Relaxed structures from a DFT study of the reaction Si-H + H2 → Si-H + H2 of one molecule with one Si-H bond in silicon-rich hydrogenated amorphous silicon nitride (SiN:H) with 13% H (modelled as Si52N56H16)

They can include metastable forms, forms that only their symmetry keeps from distorting, and reference structures, such as a clean host or a free molecule. Many lattices were held, and may come from another functional. Learned potentials proposed many of the starting structures, and made any amorphous part.

A cell of the film with the gas or its products, at a minimum along the reaction's path (18 H, 56 N and 52 Si atoms), relaxed in r2SCAN+rVV10:
126
Lattice="10.9977 -0.0205 -0.093 -0.0211 11.4647 -0.0557 -0.0921 -0.0551 11.6884" pbc="T T T"
N 9.812 7.215 -0.107
N 7.178 10.783 -0.05
Si 1.999 4.728 0.107
N 1.154 1.153 0.277
Si 5.129 3.758 0.312
N 2.953 8.435 0.271
Si 8.809 11.156 0.347
Si 5.807 11.401 0.806
N 8.804 1.382 0.889
Si 7.397 5.671 0.881
Si 8.771 8.214 0.947
Si 7.742 2.783 0.968
N 8.622 4.315 1.039
Si 4.533 8.579 0.955
H 4.399 2.727 1.089
Si 1.506 8.318 1.238
N 0.919 9.966 1.211
N 5.73 5.145 1.28
N 3.006 4.8 1.631
N 9.249 9.826 1.561
N 4.858 10.168 1.613
Si 1.053 1.571 1.952
N 7.965 6.984 1.965
N 0.726 3.322 2.097
Si 10.11 4.14 2.117
Si 4.415 5.774 2.195
N 4.289 7.518 2.334
Si 10.723 10.272 2.337
N 10.819 0.529 2.529
Si 9.363 1.347 2.534
N 6.835 2.634 2.508
Si 6.574 0.954 2.853
Si 2.163 3.944 2.925
N 10.237 5.69 2.862
N 1.555 7.765 2.867
N 9.434 2.947 3.14
Si 4.231 10.927 3.067
N 8.18 0.487 3.375
Si 8.642 6.271 3.402
Si 2.676 1.14 3.585
Si 3.134 8.102 3.573
H 10.924 9.618 3.636
Si 0.642 6.465 3.704
Si 7.866 3.304 3.758
N 7.52 4.976 3.896
N 4.574 5.428 3.87
N 3.022 2.811 4.037
N 1.774 5.217 3.954
N 3.517 9.684 4.022
N 5.481 0.342 4.077
H 6.619 8.311 4.5
Si 6.002 5.131 4.777
Si 3.154 5.68 4.823
N 8.921 7.228 4.835
Si 8.421 0.778 5.037
H 10.703 3.448 4.961
N 2.27 0.34 5.13
N 2.957 7.32 5.111
N 7.888 2.429 5.261
H 0.278 3.852 5.33
H 9.837 0.631 5.399
N 5.504 3.625 5.502
Si 3.788 3.217 5.61
Si 10.464 6.636 5.608
Si 7.375 7.616 5.571
Si 3.067 10.343 5.565
N 7.418 11.032 5.686
Si 5.821 0.089 5.79
H 9.498 9.627 5.758
N 6.431 6.251 6.047
H -0.057 10.687 6.06
N 3.221 4.747 6.197
H 9.992 5.345 6.167
H 0.625 2.072 6.262
Si 6.716 2.865 6.432
Si 1.809 1.267 6.541
N 4.534 10.628 6.452
Si 2.207 7.686 6.615
N 2.067 9.382 6.614
Si 8.41 10.06 6.625
N 6.063 1.401 6.921
N 3.237 2.182 6.909
N 0.559 7.202 6.978
N 7.595 8.585 6.971
Si 0.648 10.233 7.244
N 7.076 4.011 7.69
Si 3.903 5.334 7.657
Si 6.228 5.561 7.654
N 3.233 6.942 7.799
N 1.445 0.197 7.864
N 8.853 11.052 7.983
H 8.211 0.342 8.206
H 7.975 3.981 8.168
Si 4.58 10.514 8.231
N 10.664 9.314 8.319
Si 6.891 8.344 8.49
Si 5.614 1.145 8.568
Si 3.659 2.467 8.606
Si 0.001 7.639 8.585
H 9.77 6.821 8.718
N 5.224 8.921 8.665
N 3.479 4.151 8.865
N 6.798 6.67 8.928
Si 3.974 7.769 9.117
Si 2.52 -0.048 9.201
Si 9.386 10.069 9.282
H 6.806 1.293 9.446
N 7.94 9.078 9.648
N 2.684 1.617 9.763
H 0.237 2.619 9.967
N 0.992 7.517 10.011
N 4.476 6.371 10.124
Si 2.296 8.679 10.348
N 1.76 10.352 10.285
Si 3.708 4.856 10.425
H 6.718 2.885 10.463
Si 6.118 6.608 10.623
H 9.192 7.031 10.714
Si 1.455 2.363 10.802
N 9.93 10.797 10.775
Si 7.187 9.072 11.228
N 6.478 2.909 11.447
Si 0.405 6.774 11.522
N 5.726 8.185 11.464
Si 0.633 10.913 11.465
H 4.867 0.582 11.568

A cell of the film with the gas or its products, at a minimum along the reaction's path (18 H, 56 N and 52 Si atoms), relaxed in r2SCAN+rVV10:
126
Lattice="10.9977 -0.0205 -0.093 -0.0211 11.4647 -0.0557 -0.0921 -0.0551 11.6884" pbc="T T T"
N 7.177 10.777 -0.088
Si 1.99 4.717 0.056
N 1.154 1.132 0.235
N 2.949 8.436 0.209
Si 5.128 3.748 0.27
Si 8.807 11.149 0.311
Si 7.394 5.659 0.846
Si 5.806 11.395 0.767
N 8.81 1.373 0.865
Si 7.742 2.77 0.935
Si 8.766 8.203 0.906
Si 4.527 8.573 0.902
N 8.62 4.299 1.01
H 4.394 2.721 1.05
N 5.726 5.133 1.24
Si 1.505 8.308 1.176
N 0.913 9.952 1.157
N 9.246 9.815 1.521
N 2.993 4.794 1.586
N 4.853 10.16 1.567
Si 1.05 1.554 1.906
N 7.962 6.974 1.93
N 0.723 3.305 2.043
Si 10.11 4.124 2.086
Si 4.407 5.765 2.148
N 4.286 7.51 2.281
Si 10.724 10.258 2.291
N 10.821 0.512 2.494
Si 9.37 1.34 2.514
N 6.847 2.622 2.477
Si 6.578 0.942 2.817
N 10.236 5.683 2.807
N 1.564 7.746 2.799
Si 2.155 3.929 2.878
Si 4.225 10.917 3.021
N 9.456 2.94 3.137
N 8.182 0.476 3.347
Si 8.641 6.25 3.364
Si 2.674 1.129 3.532
Si 3.132 8.092 3.521
Si 0.649 6.459 3.634
H 10.933 9.592 3.584
Si 7.875 3.293 3.732
N 4.559 5.42 3.824
N 7.512 4.963 3.854
N 1.748 5.184 3.922
N 5.475 0.331 4.032
N 3.022 2.799 3.986
N 3.503 9.675 3.973
H 6.658 8.285 4.446
Si 5.99 5.121 4.731
Si 3.135 5.665 4.777
N 8.931 7.173 4.823
Si 8.41 0.768 5.011
N 2.248 0.333 5.073
N 2.939 7.307 5.057
N 7.875 2.417 5.232
H 9.821 0.616 5.383
N 5.493 3.617 5.458
Si 10.499 6.591 5.524
Si 7.385 7.59 5.537
Si 3.046 10.338 5.514
Si 3.778 3.208 5.562
Si 5.803 0.082 5.747
H 9.466 9.61 5.699
N 7.397 11.025 5.652
H 10.172 5.188 5.917
H 10.918 10.624 5.884
N 6.42 6.238 6.003
H 0.634 2.157 6.114
N 3.211 4.738 6.153
Si 6.698 2.856 6.395
N 4.512 10.62 6.4
Si 1.776 1.286 6.461
Si 2.191 7.674 6.564
N 2.049 9.373 6.567
Si 8.392 10.047 6.58
N 6.037 1.394 6.88
N 3.214 2.174 6.856
N 0.541 7.179 6.923
N 7.582 8.572 6.93
Si 0.62 10.224 7.175
Si 3.897 5.326 7.609
Si 6.217 5.554 7.612
N 7.06 4.001 7.653
N 3.219 6.932 7.749
N 1.391 0.212 7.782
H 0.725 4.578 7.931
N 8.842 11.041 7.935
H 7.956 3.966 8.136
H 8.199 0.331 8.157
Si 4.549 10.506 8.177
N 10.647 9.303 8.26
H 0.274 4.255 8.431
Si 6.875 8.338 8.449
Si 5.585 1.131 8.526
Si -0.019 7.626 8.527
Si 3.634 2.457 8.553
N 5.205 8.915 8.617
H 9.747 6.815 8.666
N 3.488 4.14 8.818
N 6.787 6.664 8.886
Si 2.474 -0.047 9.123
Si 3.96 7.759 9.067
Si 9.374 10.06 9.235
H 6.775 1.276 9.406
N 7.928 9.072 9.604
N 2.64 1.613 9.696
H 0.179 2.576 9.969
N 0.976 7.508 9.953
N 4.466 6.365 10.08
N 1.736 10.345 10.216
Si 2.281 8.674 10.287
H 6.714 2.853 10.428
Si 3.706 4.844 10.378
Si 6.109 6.6 10.581
H 9.181 7.023 10.669
N 9.92 10.788 10.73
Si 1.428 2.348 10.76
Si 7.183 9.066 11.187
N 6.479 2.894 11.413
N 5.722 8.178 11.417
Si 0.623 10.901 11.414
H 4.867 0.579 11.53
Si 0.397 6.764 11.466
N 9.711 7.148 11.536

A cell of the film with the gas or its products, at a minimum along the reaction's path (18 H, 56 N and 52 Si atoms), relaxed in r2SCAN+rVV10:
126
Lattice="10.9977 -0.0205 -0.093 -0.0211 11.4647 -0.0557 -0.0921 -0.0551 11.6884" pbc="T T T"
N 7.179 10.776 -0.089
Si 1.991 4.717 0.054
N 1.156 1.131 0.234
N 2.95 8.435 0.208
Si 5.13 3.747 0.268
Si 8.809 11.148 0.31
Si 7.396 5.658 0.846
Si 5.808 11.394 0.766
N 8.811 1.372 0.863
Si 7.743 2.769 0.934
Si 8.767 8.202 0.906
Si 4.528 8.572 0.901
H 4.397 2.72 1.048
N 8.622 4.298 1.009
N 5.727 5.132 1.239
Si 1.506 8.307 1.175
N 0.914 9.952 1.155
N 9.247 9.815 1.52
N 2.994 4.793 1.584
N 4.854 10.159 1.566
Si 1.051 1.554 1.904
N 7.964 6.974 1.93
N 0.724 3.305 2.04
Si 10.111 4.123 2.085
Si 4.409 5.764 2.146
N 4.287 7.509 2.28
Si 10.725 10.257 2.289
N 10.823 0.512 2.492
Si 9.371 1.339 2.512
N 6.848 2.621 2.475
Si 6.579 0.942 2.816
N 10.237 5.683 2.806
N 1.565 7.746 2.798
Si 2.156 3.928 2.876
Si 4.227 10.916 3.019
N 9.457 2.939 3.136
N 8.183 0.475 3.346
Si 8.643 6.249 3.364
Si 2.675 1.129 3.53
Si 3.133 8.091 3.52
Si 0.651 6.458 3.633
H 10.934 9.592 3.583
Si 7.876 3.292 3.731
N 4.56 5.419 3.823
N 7.513 4.962 3.853
N 1.749 5.183 3.919
N 5.476 0.331 4.031
N 3.023 2.798 3.984
N 3.504 9.675 3.972
H 6.662 8.284 4.444
Si 5.992 5.12 4.73
Si 3.137 5.664 4.775
N 8.933 7.17 4.824
Si 8.411 0.767 5.01
N 2.248 0.332 5.072
N 2.939 7.306 5.056
N 7.876 2.415 5.231
H 9.822 0.615 5.382
N 5.495 3.616 5.457
Si 10.501 6.589 5.525
Si 7.387 7.588 5.537
Si 3.047 10.337 5.513
Si 3.78 3.208 5.56
Si 5.803 0.081 5.746
H 9.468 9.61 5.699
N 7.398 11.023 5.65
H 10.177 5.185 5.918
H 10.919 10.626 5.883
N 6.421 6.237 6.002
H 0.637 2.159 6.116
N 3.212 4.737 6.151
Si 6.7 2.855 6.394
N 4.513 10.619 6.399
Si 1.778 1.286 6.46
Si 2.192 7.673 6.563
N 2.048 9.371 6.565
Si 8.392 10.046 6.579
N 6.039 1.393 6.88
N 3.217 2.173 6.854
N 0.543 7.176 6.926
N 7.584 8.571 6.93
Si 0.621 10.225 7.174
Si 3.897 5.325 7.608
Si 6.217 5.553 7.611
N 7.061 4.001 7.652
N 3.221 6.932 7.748
N 1.394 0.211 7.781
N 8.841 11.041 7.934
H 0.569 4.675 7.984
H 7.958 3.967 8.134
H 8.198 0.331 8.156
Si 4.551 10.505 8.176
N 10.648 9.304 8.258
Si 6.876 8.337 8.448
Si 5.586 1.131 8.525
H 0.262 4.233 8.504
Si -0.019 7.629 8.528
Si 3.636 2.457 8.552
N 5.207 8.915 8.616
H 9.745 6.82 8.666
N 3.487 4.139 8.817
N 6.787 6.663 8.885
Si 2.477 -0.048 9.122
Si 3.962 7.758 9.066
Si 9.375 10.06 9.233
H 6.776 1.275 9.406
N 7.929 9.071 9.603
N 2.642 1.611 9.695
H 0.181 2.571 9.966
N 0.976 7.51 9.953
N 4.467 6.364 10.08
N 1.738 10.345 10.215
Si 2.282 8.674 10.286
H 6.72 2.86 10.427
Si 3.707 4.843 10.377
Si 6.11 6.6 10.579
H 9.183 7.023 10.669
N 9.921 10.787 10.729
Si 1.431 2.346 10.759
Si 7.184 9.065 11.186
N 6.481 2.893 11.411
N 5.724 8.177 11.416
Si 0.625 10.9 11.412
H 4.868 0.578 11.529
Si 0.398 6.764 11.465
N 9.712 7.148 11.537

A cell of the film with the gas or its products, at a minimum along the reaction's path (18 H, 56 N and 52 Si atoms), relaxed in r2SCAN+rVV10:
126
Lattice="11.2671 -0.0066 -0.0688 -0.0067 11.2445 -0.048 -0.0685 -0.0476 11.0235" pbc="T T T"
Si 9.172 6.736 0.159
H 5.379 8.707 0.259
H 0.045 4.422 0.379
Si 2.051 0.142 0.562
H 0.599 0.392 0.583
H 9.618 1.241 0.555
N 2.842 1.644 0.594
N 4.854 5.902 0.599
Si 2.337 7.411 0.614
Si 3.499 4.779 0.749
N 7.735 5.976 0.742
Si 0.184 8.421 0.805
Si 8.2 1.154 0.935
H 10.226 10.784 1.158
N 7.547 2.688 1.379
N 2.253 5.823 1.372
N 5.099 0.758 1.504
N 10.077 7.548 1.473
N 3.567 8.186 1.724
N 4.099 3.597 1.925
Si 3.818 1.878 2.008
Si 4.753 6.976 1.964
N 2.35 10.552 2.001
H 0.012 3.894 2.151
N 10.443 10.791 2.159
N 7.774 0.178 2.278
Si 7.291 5.965 2.406
N 6.312 7.4 2.417
Si 0.701 9.973 2.352
Si 6.115 0.267 2.762
Si 3.588 9.554 2.811
Si 7.323 2.956 3.109
N 6.55 4.532 3.062
Si 2.452 5.92 3.09
N 5.41 9.973 3.146
Si 9.023 10.681 3.089
Si 9.439 7.673 3.2
Si 4.852 4.444 3.295
N 4.166 6.012 3.291
N 8.36 9.073 3.343
N 8.64 6.153 3.364
Si 6.619 8.7 3.479
Si 0.405 3.858 3.565
H 0.699 9.251 3.609
N 3.326 1.483 3.712
N 6.148 1.746 3.752
N 2.002 4.425 3.774
H 1.131 11.189 3.89
N 1.648 7.08 4.047
N 8.792 3.153 4.123
N 0.24 2.279 4.212
Si 1.662 1.232 4.374
N 10.802 4.997 4.434
Si 9.087 4.889 4.476
N 9.393 0.324 4.575
N 10.377 7.69 4.68
Si 4.759 2.008 4.756
N 4.485 3.717 4.815
Si 2.336 8.52 4.822
Si 9.945 1.929 4.923
Si 0.284 6.468 4.963
H 5.684 7.257 5.013
N 6.342 8.036 5.01
Si 2.859 4.229 5.275
H 8.475 5.21 5.782
N 1.06 9.41 5.766
Si 9.01 10.53 5.859
Si 10.592 8.837 5.977
N 7.233 10.463 6.015
N 1.75 1.037 6.073
N 3.351 7.8 6.115
H 7.633 1.746 6.326
N 5.089 1.359 6.362
Si 6.415 8.974 6.425
Si 2.66 6.246 6.587
N 0.899 6.458 6.56
Si 2.075 2.64 6.708
Si 1.652 10.717 6.746
Si 6.709 0.706 6.845
N 10.248 1.941 6.799
H 10.292 4.525 6.859
H 8.031 7.405 6.975
Si 4.161 8.885 7.214
N 3.201 10.326 7.437
Si 4.119 2.28 7.491
N 7.41 8.048 7.469
Si 10.2 0.269 7.55
Si 10.714 3.396 7.691
N 10.337 8.185 7.662
H 7.806 3.681 7.939
H 6.409 2.68 8.012
N 1.187 3.425 7.989
H 4.668 3.576 7.975
N 0.481 10.847 8.028
Si 0.383 7.086 8.087
N 2.95 5.887 8.278
H 6.131 2.266 8.582
H 5.797 5.943 8.608
N 1.562 8.196 8.663
N 4.28 8.245 8.835
N 9.18 10.72 8.789
N 3.383 1.486 8.869
Si 7.854 0.583 9.022
Si 1.877 4.705 8.98
Si 3.454 11.036 8.985
Si 8.31 2.955 9.15
Si 7.154 7.756 9.112
Si 9.651 9.03 9.137
N 9.94 3.581 9.251
N 0.453 5.733 9.27
N 6.508 6.164 9.307
Si 2.916 7.347 9.317
Si 0.978 9.691 9.279
N 4.951 10.722 9.745
Si 5.422 9.047 9.867
N 8.639 7.891 9.965
N 2.26 10.469 10.094
Si 10.502 4.966 10.206
Si 3.524 2.432 10.283
N 2.867 4.024 10.287
N 10.961 9.214 10.26
N 5.255 2.326 10.479
N 7.241 0.407 10.658
Si 6.282 5.457 10.835
Si 5.563 0.66 10.882
Si 6.69 3.251 10.92

A cell of the film after the reaction, with the volatile product taken out (16 H, 56 N and 52 Si atoms), relaxed in r2SCAN+rVV10:
124
Lattice="11.2671 -0.0066 -0.0688 -0.0067 11.2445 -0.048 -0.0685 -0.0476 11.0235" pbc="T T T"
Si 9.136 6.701 0.177
H 11.159 4.292 0.29
H 5.309 8.89 0.305
H 9.589 1.157 0.492
Si 2.034 0.118 0.565
H 0.586 0.371 0.611
N 2.84 1.61 0.555
N 4.826 5.854 0.666
Si 2.307 7.32 0.734
Si 3.48 4.731 0.834
N 7.712 5.934 0.767
Si 0.17 8.356 0.849
Si 8.173 1.091 0.881
H 10.249 10.79 1.175
N 7.523 2.63 1.325
N 5.082 0.722 1.475
N 2.248 5.734 1.53
N 10.059 7.489 1.495
N 3.554 8.123 1.794
Si 3.804 1.834 2.01
N 4.082 3.545 1.986
Si 4.745 6.919 2.038
N 2.34 10.515 2.004
N 7.778 0.112 2.236
H 0.33 3.788 2.232
N 10.455 10.77 2.178
Si 7.288 5.916 2.431
Si 0.695 9.925 2.373
N 6.31 7.355 2.45
Si 6.117 0.218 2.727
Si 3.586 9.517 2.844
Si 7.34 2.89 3.074
N 6.567 4.465 3.053
N 5.407 9.935 3.14
Si 9.02 10.636 3.085
Si 9.437 7.613 3.23
Si 2.501 5.8 3.258
Si 4.884 4.372 3.353
N 4.209 5.945 3.384
N 8.638 6.096 3.388
N 8.365 9.023 3.361
Si 6.617 8.662 3.506
N 3.338 1.447 3.724
N 6.167 1.689 3.708
Si 0.528 3.774 3.691
H 0.701 9.248 3.656
H 1.226 11.128 4.044
N 8.825 3.078 4.085
N 2.099 4.329 4.082
N 1.669 7.013 4.114
N 0.292 2.208 4.327
N 10.831 4.944 4.413
Si 1.734 1.193 4.492
Si 9.118 4.808 4.459
N 9.392 0.259 4.584
N 10.381 7.616 4.712
Si 4.796 1.924 4.753
Si 9.958 1.856 4.945
N 4.607 3.638 4.882
Si 2.344 8.454 4.876
Si 0.298 6.401 5.008
H 5.689 7.191 5.029
N 6.312 7.997 5.034
Si 3.066 4.105 5.565
H 8.53 5.096 5.786
N 1.042 9.335 5.791
Si 8.987 10.464 5.864
Si 10.567 8.772 6.005
N 7.224 10.394 5.984
N 1.887 1.008 6.209
N 3.348 7.742 6.183
N 5.088 1.219 6.29
H 7.659 1.682 6.3
Si 6.398 8.936 6.446
N 0.909 6.382 6.615
Si 2.678 6.193 6.693
Si 6.732 0.657 6.841
N 10.254 1.854 6.816
H 10.438 4.42 6.786
Si 1.625 10.636 6.759
H 8.006 7.37 7.054
Si 2.316 2.371 7.188
Si 4.152 8.837 7.269
N 3.169 10.265 7.436
N 7.376 8.025 7.519
Si 10.155 0.2 7.578
H 4.617 3.566 7.62
Si 10.727 3.309 7.688
N 10.322 8.131 7.699
Si 5.107 2.144 7.824
H 7.563 3.603 7.878
N 0.451 10.786 8.029
N 1.203 3.337 8.118
Si 0.367 7.039 8.13
N 2.926 5.861 8.389
N 3.318 1.636 8.625
H 5.739 5.976 8.667
N 1.546 8.148 8.724
N 4.248 8.233 8.909
N 9.192 10.678 8.856
Si 3.396 11.091 8.903
Si 7.809 0.514 8.968
Si 8.172 2.893 9.044
Si 1.824 4.692 9.065
N 9.808 3.57 9.157
Si 7.109 7.776 9.167
Si 9.641 8.996 9.185
N 0.389 5.685 9.308
Si 0.959 9.655 9.299
N 6.447 6.192 9.369
Si 2.896 7.319 9.413
N 4.881 10.801 9.665
Si 5.374 9.119 9.884
N 8.604 7.883 10.012
N 2.224 10.533 10.045
Si 3.454 2.451 10.246
Si 10.39 4.9 10.18
N 10.966 9.162 10.304
N 5.17 2.335 10.434
N 2.808 4.021 10.364
N 7.178 0.374 10.614
Si 5.517 0.673 10.849
Si 6.661 3.225 10.87
Si 6.248 5.434 10.873

A cell of the film with the gas or its products, at a minimum along the reaction's path (18 H, 56 N and 52 Si atoms), relaxed in r2SCAN+rVV10:
126
Lattice="11.4863 -0.1544 0.0192 -0.1547 11.3908 0.1011 0.0189 0.1016 11.1727" pbc="T T T"
H 4.113 8.143 0.096
Si 7.363 7 0.201
N 4.739 5.684 0.255
Si 5.013 3.933 0.462
Si 2.086 3.315 0.578
H 7.65 5.651 0.717
N 8.917 10.549 0.796
Si 0.823 10.126 0.924
N 1.503 1.718 0.968
H 4.222 10.425 0.961
N -0.085 6.769 1.05
Si 4.709 7.238 1.109
Si 9.392 8.982 1.284
N 6.344 7.696 1.44
N 7.876 1.596 1.522
Si 10.401 5.3 1.731
N 11.053 9.097 1.71
Si 8.115 -0.07 1.909
N 4.739 3.53 2.123
N 2.003 4.014 2.115
Si 4.842 10.866 2.233
Si 0.328 7.841 2.343
N 6.518 10.391 2.292
N 1.747 10.736 2.307
H 7.455 3.911 2.505
Si 1.769 1.024 2.616
H 8.198 5.491 2.57
Si 4.787 1.84 2.729
N 8.624 8.512 2.745
Si 6.914 8.742 2.717
N 9.131 5.789 2.842
N 1.973 8.083 2.772
Si 7.722 2.537 2.95
Si 0.486 4.251 2.922
Si 3.472 4.547 2.88
Si 3.366 6.966 2.905
H 8.728 11.293 3.263
Si 2.28 9.662 3.532
N 3.231 1.498 3.559
N 4.029 9.935 3.56
N 6.259 1.962 3.689
Si 9.304 7.247 3.748
N 11.027 7.268 3.804
N 0.5 1.116 3.903
N 9.123 2.382 3.945
Si 10.896 2.381 4.077
N 6.384 8.479 4.331
N 1.121 5.005 4.375
N 4.005 7.332 4.463
Si 4.769 8.883 4.703
H 6.605 5.905 4.809
H 8.875 2.748 4.869
Si 0.388 6.464 4.924
Si 2.648 4.135 4.958
N 1.379 9.966 5.077
Si 6.26 1.169 5.176
H 6.199 11.086 5.186
Si 0.86 0.146 5.348
Si 3.185 1.868 5.304
Si 6.961 7.22 5.411
N 8.662 7.4 5.359
H 8.137 10.069 5.535
N 1.606 7.338 5.707
H 8.715 10.523 5.669
N 10.957 2.891 5.758
H 7.444 1.621 5.933
Si 3.254 6.776 5.895
N 4.792 1.609 5.96
N 10.671 5.932 6.111
N 2.104 0.934 6.314
N 3.156 5.097 6.258
Si 1.113 8.791 6.404
N 4.591 9.241 6.398
N 10.956 0.02 6.479
Si 11.221 4.403 6.689
Si 9.798 7.328 6.682
H 4.985 10.123 6.719
N 10.884 8.671 6.862
Si 10.775 1.678 6.953
N 6.376 7.241 7.074
Si 4.704 7.76 7.324
Si 1.88 5.197 7.447
H 7.695 0.085 7.657
Si 4.998 1.507 7.675
H 10.359 4.258 7.863
H 8.428 4.443 7.869
Si 10.756 10.13 7.857
Si 2.017 1.387 8.028
N 1.892 8.794 8.016
H 5.149 0.082 8.067
N 9.489 1.981 8.075
N 0.519 2.227 8.105
N 6.452 2.3 8.21
N 7.576 4.853 8.246
N 8.985 7.324 8.238
N 3.556 2.186 8.284
Si 7.425 6.582 8.321
Si 7.902 1.341 8.398
Si 2.3 7.169 8.61
N 2.128 4.318 8.895
N 4.94 4.641 8.94
N 4.048 7.339 8.921
Si 6.438 3.825 9.013
Si 1.241 9.996 9.122
Si 3.59 3.593 9.244
N 9.565 10.03 9.207
Si 10.77 2.329 9.287
N 1.889 0.259 9.4
Si 9.624 8.246 9.622
Si 5.012 6.199 9.769
N 6.619 6.877 9.811
N 1.231 6.532 9.899
N 8.086 1.063 10.088
N 10.976 3.844 10.053
Si 1.067 4.777 10.159
H 8.979 5.366 10.266
N 10.793 1.027 10.402
Si 9.271 11.328 10.438
Si 0.217 7.673 10.65
N 1.159 9.181 10.7
N 6.494 3.446 10.783
Si 0.916 0.739 10.872
N 3.636 3.288 10.931
Si 9.57 4.245 11.03
N 8.788 8.068 11.14
Si 7.891 2.45 11.163

A cell of the film with the gas or its products, at a minimum along the reaction's path (18 H, 56 N and 52 Si atoms), relaxed in r2SCAN+rVV10:
126
Lattice="11.4863 -0.1544 0.0192 -0.1547 11.3908 0.1011 0.0189 0.1016 11.1727" pbc="T T T"
H 4.112 8.101 0.091
Si 7.362 6.952 0.198
N 4.742 5.641 0.251
Si 5.01 3.888 0.467
Si 2.08 3.276 0.577
H 7.647 5.606 0.72
N 8.912 10.498 0.786
Si 0.821 10.087 0.924
N 1.491 1.681 0.966
H 4.236 10.416 0.98
N -0.088 6.729 1.051
Si 4.709 7.197 1.103
Si 9.392 8.934 1.276
N 6.344 7.655 1.435
N 7.863 1.532 1.503
Si 10.397 5.258 1.729
N 11.052 9.057 1.708
Si 7.969 11.27 2.013
N 4.739 3.49 2.128
N 2.005 3.984 2.11
Si 0.329 7.804 2.342
N 6.529 10.348 2.305
N 1.749 10.698 2.304
Si 4.861 10.841 2.256
H 7.491 3.867 2.432
Si 1.775 0.988 2.611
H 8.201 5.44 2.587
N 8.625 8.469 2.739
Si 6.916 8.698 2.714
Si 4.813 1.795 2.761
N 9.134 5.748 2.848
N 1.974 8.048 2.77
Si 7.74 2.494 2.906
Si 0.488 4.216 2.915
Si 3.476 4.51 2.875
Si 3.366 6.928 2.9
H 8.761 11.265 3.251
Si 2.285 9.628 3.531
N 3.232 1.468 3.556
N 4.035 9.904 3.566
N 6.293 1.937 3.691
Si 9.305 7.21 3.747
N 11.026 7.239 3.804
N 0.507 1.076 3.903
N 9.142 2.389 3.906
Si 10.912 2.342 4.068
N 6.386 8.445 4.329
N 1.115 4.986 4.362
N 4.003 7.297 4.46
Si 4.772 8.842 4.699
H 8.932 2.907 4.767
H 6.606 5.881 4.784
Si 2.62 4.118 4.948
Si 0.384 6.435 4.922
N 1.384 9.928 5.079
Si 0.868 0.108 5.348
Si 3.155 1.871 5.287
Si 6.326 2.178 5.369
Si 6.962 7.184 5.406
N 8.662 7.366 5.356
H 7.956 10.114 5.485
H 6.75 3.571 5.68
N 1.605 7.303 5.707
H 8.525 10.563 5.667
N 10.956 2.854 5.75
H 7.348 1.258 5.915
Si 3.254 6.744 5.893
N 4.768 1.747 5.953
N 10.669 5.893 6.108
N 2.122 0.898 6.314
N 3.155 5.064 6.251
Si 1.113 8.754 6.405
N 4.621 9.211 6.393
N 10.957 -0.021 6.471
Si 11.223 4.364 6.685
Si 9.797 7.288 6.679
H 5.054 10.083 6.7
Si 10.766 1.638 6.942
N 10.883 8.629 6.859
N 6.378 7.187 7.069
Si 4.711 7.726 7.321
Si 1.882 5.159 7.444
H 7.7 0.013 7.666
Si 4.964 1.463 7.652
H 8.407 4.379 7.841
H 10.359 4.216 7.857
Si 10.753 10.088 7.851
H 5.098 0.02 7.952
Si 2.007 1.343 8.033
N 1.894 8.754 8.016
N 9.478 1.937 8.063
N 0.51 2.184 8.098
N 6.438 2.238 8.186
N 8.985 7.273 8.234
N 3.545 2.12 8.325
N 7.574 4.796 8.252
Si 7.427 6.526 8.318
Si 7.896 1.279 8.384
Si 2.301 7.129 8.609
N 2.125 4.274 8.891
N 4.933 4.59 8.934
N 4.052 7.294 8.916
Si 6.428 3.768 9.007
Si 1.233 9.952 9.122
N 9.562 9.983 9.2
Si 10.758 2.285 9.278
Si 3.583 3.546 9.251
N 1.871 0.214 9.4
Si 9.624 8.198 9.617
Si 5.012 6.15 9.763
N 6.621 6.825 9.806
N 1.231 6.489 9.898
N 10.968 3.8 10.046
N 8.077 1.013 10.074
Si 1.061 4.733 10.153
H 8.969 5.318 10.265
N 10.78 0.985 10.397
Si 9.264 11.28 10.431
Si 0.216 7.63 10.65
N 1.156 9.139 10.7
N 6.482 3.386 10.772
Si 0.904 0.699 10.872
N 3.629 3.253 10.938
Si 9.564 4.198 11.028
Si 7.883 2.397 11.149
N 8.788 8.018 11.135
